Co4Ni2Pt3 in C2/m; HSE06 hybrid DFT (remark: doubtful: the reference from which the result counts may be unsound); energy relative to the composition-weighted average of Ni$_2$Pt and Co$_2$Pt in their P$\bar{3}$m1 forms -64.73 meV per atom